Simulation summary

crystal  space group  case  functional  remark  result
Co7NiB8  Pm  neutral Co-on-B antisite (site 2 of 8), 32-atom cell  r²SCAN  -  electronic DOS in a window of about ±0.4 eV centered on the Fermi energy 0.398 states/eV per atom; electron spin polarization in an energy window around E_F -18.87 %; total spin magnetic moment of the cell 2.755 μB; maximum spin magnetic moment on a single atom 1.331 μB
TiRhCoZn  F-43m  neutral Rh-on-Co antisite, 32-atom cell  GGA-PBEsol  -  electronic DOS in a window of about ±0.4 eV centered on the Fermi energy 0.311 states/eV per atom
Fr2AlSb2  C2/c  neutral vacancy on the aluminum sublattice, 30-atom cell  HSE06  -  electronic DOS in a window of about ±0.4 eV centered on the Fermi energy 0.450 states/eV per atom
SrRu2GeP  I4mm  calcium substituting for strontium, 11.1% Ca  BEEF-vdW  -  electronic DOS in a window of about ±0.4 eV centered on the Fermi energy 0.478 states/eV per atom
Zr3In2Al  P4/mmm  neutral Al-on-Zr antisite (next to 8 In and 4 Zr), 24-atom cell  r2SCAN+SOC  -  electronic DOS in a window of about ±0.4 eV centered on the Fermi energy 0.555 states/eV per atom
Ir3RhAl4  I4/mmm  germanium substituting for aluminum, 1 in 16  rev-vdW-DF2  -  electronic DOS in a window of about ±0.4 eV centered on the Fermi energy 0.414 states/eV per atom
Ti3Co  Cmcm  palladium substituting for cobalt, 1 in 6  r2SCAN+rVV10  -  electronic DOS in a window of about ±0.4 eV centered on the Fermi energy 1.173 states/eV per atom
YIn7  Fm-3m  -  HSE12s  -  electronic DOS in a window of about ±0.4 eV centered on the Fermi energy 0.433 states/eV per atom
Gd3GaO  C222  Cd substituting for Ga, 1 in 6  GGA-PBEsol  -  electronic DOS in a window of about ±0.4 eV centered on the Fermi energy 1.072 states/eV per atom; total spin magnetic moment of the cell 0.026 μB; maximum spin magnetic moment on a single atom 6.913 μB
WCoPt2  Cmcm  -  LDA  -  electronic DOS in a window of about ±0.4 eV centered on the Fermi energy 0.979 states/eV per atom; electron spin polarization in an energy window around E_F -12.12 %; maximum spin magnetic moment on a single atom 0.550 μB
rhombohedral bismuth  R-3m  -  r²SCAN  doubtful  electronic DOS in a window of about ±0.4 eV centered on the Fermi energy 0.151 states/eV per atom
Sc3Ru2In3  P31m  neutral indium on the scandium site, 24-atom cell  HSE12s  -  electronic DOS in a window of about ±0.4 eV centered on the Fermi energy 0.514 states/eV per atom
LaIr2CoAl4  R-3m  ruthenium substituting for iridium, 1 in 8  r²SCAN  -  electronic DOS in a window of about ±0.4 eV centered on the Fermi energy 0.424 states/eV per atom
AlB2-type MgB2  P6/mmm  Nb substituting for Mg, 1 in 8  HSE06  -  electronic DOS in a window of about ±0.4 eV centered on the Fermi energy 0.210 states/eV per atom
Pt6SnPb  P4/mmm  -  r²SCAN  -  electronic DOS in a window of about ±0.4 eV centered on the Fermi energy 0.322 states/eV per atom; Pt3Sn–Pt3Pb mixing energy (Pm-3m endmembers as reference) 1.207 meV atom⁻¹
Ti3Cu4Si4  Immm  -  SOGGA11  -  electronic DOS in a window of about ±0.4 eV centered on the Fermi energy 0.586 states/eV per atom